First-principles data

DFT (PBEsol) run on diffusion of Cu along the fcc Al Σ5 (210)[001] symmetric tilt GB (remark: the same calculation in r2SCAN missed its lab check) finished: solute segregation energy from the preferred site in bulk aluminum (negative for binding) = -0.61 eV